Crystal & Symmetry & System & Theory & Remark & Result \\
\hline
Ru(0001)-(2×2)-O (hcp hollow, 1/4 ML) & - & band of the bend of CH bonded to two C and Ru (the 5th highest in wavenumber of 5 such; one mode per cell) at the reacting site after the step RuCp2 → C10H9Ru* + H* (RuCp2 dissociates at a C-H bond of a ring), 1.0 nm² cell & r²SCAN+rVV10 & not checked against measurements; the product may have lower forms & infrared intensity I_⊥ (per cell, field perpendicular to the surface plane) 2.3 km/mol \\
YF3(010) with one added YF3 unit & - & reaction Y* + 3 F* + 2 Al(CH3)3(g) → YF(CH3)2(g) + 2 AlF(CH3)2(g) at the added Y atom (originally bonded to 6 F), 1.66 nm² cell & rev-vdW-DF2//r²SCAN+rVV10 & r2SCAN+rVV10 missed its lab check on which materials etch & energy of the overall reaction per atom removed 4.17 eV \\
HfC & Fm-3m & Sb migration by the vacancy mechanism, on C's site, paired with a vacancy of C & r2SCAN meta-GGA & not checked against measurements & solute–vacancy binding energy (positive = attractive) 0.20 eV \\
amorphous gallium-zinc oxide (1:5 Ga:Zn) & - & O atom (bonded to 4 Zn; 3.81 Å from the defect) at an O vacancy with one H 2.3 Å away (charge -1; as H on metal; the missing O was bonded to 2 Ga and 1 Zn; the metals nearest to the vacant site are Ga at 1.6 Å, Ga at 1.8 Å, Zn at 2.5 Å, Zn at 2.9 Å and Zn at 3.3 Å) & r2SCAN meta-GGA & such values missed their lab check; a learned potential made the glass; metals trap two of the electrons, and in HSE06 such forms are almost never as stable as charge +1 & electric quadrupole coupling constant C_Q of the O-17 nucleus -1.67 MHz; quadrupole asymmetry parameter η 0.63 \\
antipolar orthorhombic (Pbca) ZrO2 with Sc on 6.25% of the cation sites, compensating vacancies on 1.56% of the O sites and uncompensated vacancies on 3.12% of the O sites & - & stress-free, one quasi-random Zr30Sc2O61 cell & HSE06 on r²SCAN+rVV10 geometries & not checked against measurements & total energy difference with respect to the polar Pca2_1 polymorph -2.6 meV per formula unit \\
a 4-atom Ag cluster on bare RuO2(110) & - & lowest form found, unreacted with the surface & RPBE & the same calculation in r2SCAN+rVV10 missed its lab check; the slab's magnetism may be an artefact & binding energy per atom relative to isolated adatoms (positive = bound) 0.51 eV; energy required to detach a single atom from the cluster onto the bare surface as an isolated adatom 0.37 eV; energy per metal atom referenced to the bulk phase of the metal 0.50 eV; average binding energy per atom of the supported cluster, free-atom reference (positive = bound) 1.51 eV; E_frag (2 + 2 atoms, fragments adsorbed) 0.30 eV \\
protonolysis reaction GeCl(NH2)3(g) + NH3(g) → Ge(NH2)4(g) + HCl(g) & - & - & PW6B95-D3(BJ)//ωB97X-D3(BJ) & - & ΔH of reaction at 298 K 66.9 kJ mol⁻¹ \\
amorphous Ga-Zn oxide (Ga:Zn = 5:1) & - & O atom (neighbours Ga at 1.85 Å (which has 4 O), Ga at 1.88 Å (3 O), Zn at 2.18 Å (5 O); 2.71 Å from the defect) at an O vacancy (charge 0; the missing O was bonded to 3 Ga; nearest metals Ga at 1.5 Å, Ga at 1.9 Å, Ga at 2.5 Å, Ga at 3.1 Å and Ga at 3.5 Å), 1 eV broadening, energy scale calibrated to ZnO's measured peak & LAK with a full core hole on r²SCAN geometries & such values missed their lab check; a learned potential made the glass & O K-edge XANES onset energy at σ = 0.25 Mb 532.21 eV; center of gravity of the O K-edge absorption from 528 to 548 eV 538.23 eV; oxygen K-edge absorption peak energy (1st of 2 peaks) 535.5 eV; O K-edge absorption peak energy (2nd of 2 peaks) 537.2 eV \\
two-Si-backed N dangling-bond trap near Si3N4 on polar-face GaN & - & 5.3 Å into the amorphous Si3N4 from interface 1, the Ga face, (0001), of GaN against Si3N4 & r2SCAN meta-GGA & one site in one model; the same calculation in HSE06 missed its lab check & E(+1/0) − E_V, with E_V of GaN 1.00 eV; E(0/-1) − E_V, with E_V of GaN 1.46 eV \\
O vacancy near the amorphous La2O3/amorphous SiO2 interface & - & 6.0 Å into the amorphous SiO2 from interface 1, at a site bonded to 2 Si & HSE06 hybrid DFT & one site in one model & spin-only total magnetic moment of the supercell, charge state -2 0.00 μ_B; shortest Si–Si internuclear distance across the vacancy with defect charge q = -2 5.28 Å \\
wet-etch step in which liquid water breaks the Si-H bond of the silicon model cluster SiH(SiH3)F-H & - & 3 further explicit waters, in pure water, associative path & DLPNO-CCSD(T)/CBS//B3LYP-D4 plus ωB97M-V/SMD solvation & this method missed its lab check; the change with temperature is unreliable & log10 of the Eyring rate constant per bond (s⁻¹) in pure water at 80 °C -0.8; log10 of the Eyring rate constant per bond (s⁻¹) in pure water at 160 °C 0.3 \\
CH4 on As-dimer-terminated GaAs(100)-(2×2) with an H coverage of one per dimer & - & coverage 0.78 per nm², intact & r²SCAN+rVV10 & - & slab deformation energy 0.00 eV; adsorbate deformation energy 0.00 eV; interaction term of the adsorption energy, with adsorbate and surface in their deformed geometries -0.16 eV; nonlocal dispersion contribution to the adsorption energy -0.12 eV; ΔZPE of adsorption 0.02 eV; highest harmonic wavenumber of the adsorbate 3145 cm^-1 \\
4H-SiC & P63mc & Be on Si's site next to Mg on Si's site, on the hexagonal site of Si and the hexagonal site of Si, net spin 2 μB at charge 0 and 1 μB at charge -1, in a metastable form at charge -1 & r2SCAN meta-GGA & the spin is unsure; this method missed its lab check & (0/-1) thermodynamic transition level above the valence band edge 0.43 eV; (0/-1) thermodynamic transition level below the conduction band edge 2.17 eV \\
ScAl7N8 & No. 8 & substitutional Nb impurity at the Al site, an ordered alloy, on the 2a site with 4 N neighbours at a mean 1.91 Å & DD-RSH-CAM & less sure for a partly filled d or f shell & (+2/+1) thermodynamic transition level above the valence band edge 3.27 eV; (+2/+1) thermodynamic transition level below the conduction band edge 2.73 eV; (+1/0) thermodynamic transition level above the valence band edge 3.98 eV; (+1/0) thermodynamic transition level below the conduction band edge 2.03 eV; (0/-1) thermodynamic transition level above the valence band edge 5.40 eV; (0/-1) thermodynamic transition level below the conduction band edge 0.61 eV \\
amorphous SiO2 with 4.1 OH per nm² & - & reaction O-H* + O-SiHMe(OEt)* → (O)2SiHMe* + EtOH (later ligand exchange; following O-H* + SiHMe(OEt)2 → O-SiHMe(OEt)* + EtOH; the grafted Si is bonded to one O of the surface), 1.45 nm² cell & HSE06-D3(BJ)//r²SCAN+rVV10 with a CCSD(T) cluster correction & not checked against measurements; one patch of a glass that a learned potential made; the reference surface relaxed to a lower form & E(separated products) − E(initial state) 0.85 eV; energy change to the adsorbed products, before desorption 0.43 eV; desorption energy E_des of the gaseous product 0.42 eV \\
lone Fe adatom at a step of Cu(100) whose edge runs along a close-packed row & - & - & RPBE & the same calculation in r2SCAN+rVV10 missed its lab check on metal adatoms & ΔE_ads at the bottom of the step, from the free atom (negative for exothermic adsorption) -2.934 eV \\